[r2SCAN+rVV10, from the optical spectrum] In2KS3 (space group No. 164): free-carrier plasma frequency ω_p = 3.43 eV